Simulation summary

diamond cubic Si, nearest-neighbor S$_{Si}$–Bi$_{Si}$ pair, charge +1, atom: S with 3 Si at 2.30 Å, part of the defect by r²SCAN ΔSCF (remark: such values missed their lab check, which had only other elements; one k-point can split like atoms by about 0.3 eV) => initial-state part of the S 2p shift (relative to S on Si's site at charge 0) -0.10 eV
the gas-phase reaction SiI3OC(CH3)(CHC(CH3)(O)) → SiI2OC(CH3)(CHC(CH3)(O)) + I by a collision-limit estimate on PBE0-D3(BJ) with Lindemann falloff (remark: not checked against measurements) => log10 of an upper bound on the rate constant in s⁻¹ (300 °C, in 100 Pa of N2) 4.0
α-cristobalite SiO$_{2}$ (101) with silanol number α$_{OH}$ = 4.9 nm⁻² (single silanols), C atom (in C9H23HfN3; bonded to 3 H and C; one of 3 alike) of the adsorbed product of the step O-Hf(NEtMe)3* + H → O-Hf(NEtMe)2(NMeCHMe)* + H2 (earlier: Hf(NEtMe)4 binds at O-H and loses NEtMe as HNEtMe), adsorbed at a surface density of 0.61 × 10¹⁴ per cm² by r²SCAN ΔSCF on r²SCAN+rVV10 geometries (remark: not checked against measurements; the product may have lower forms) => core-level C 1s binding-energy shift (relative to C bonded to 3 H and C in gaseous Hf(NEtMe)4) -0.04 eV, initial-state part of the C 1s shift (relative to C bonded to 3 H and C in gaseous Hf(NEtMe)4) 0.46 eV, final-state (screening) part of the C 1s shift (relative to C bonded to 3 H and C in gaseous Hf(NEtMe)4) -0.50 eV
amorphous InGaZnO4 of low density (4.75 g/cm³), O atom (neighbours Zn at 1.85 Å (which has 3 O), Zn at 1.91 Å (4 O), In at 2.08 Å (6 O)), defect-free, quenched sample 2, 1 eV broadening, energy scale calibrated to ZnO's measured peak by r²SCAN with a full core hole (remark: not checked against measurements; a learned potential made the glass) => peak cross-section of the O K-edge absorption (1st of 2 peaks) 0.86 Mb, peak cross-section of the O K-edge absorption (2nd of 2 peaks) 0.59 Mb